Simulation summary

Q: What does r2SCAN+rVV10 give for AuBaAs2 (Cmcm)?
A: The bare Drude plasma energy is 4.74 eV, the minimum unscreened ħω_p over polarizations is 1.75 eV, the position of the lowest plasmon resonance is 11.68 eV, the solar absorptance of an opaque sample is 48 %, the light transmittance τv of a 10 nm layer is 46 % and the spectral width of the hyperbolic regime is 1.08 eV.

Q: What does DFT (r2SCAN) give for YCo2Ga (R-3m)?
A: The DOS at EF is 0.50 per eV per atom.

Q: What does r2SCAN+U give for Ni3PdO6 (R3)?
A: The m*_DOS (electrons) is 4.4 mₑ, the effective density of states in the conduction band at room temperature is 2.3e+20 per cm³, the energy offset of the next same-spin conduction band is 0.22 eV, the energy separation to the opposite-spin conduction band minimum is 1.10 eV, the hole effective mass is 1.5 mₑ and the valence-band density-of-states effective mass is 2.9 mₑ.

Task: estimate the DFT (r2SCAN) result for CsCl-type PdMg (Pm-3m).
Answer: closest Mg–Pd contact distance 2.73 Å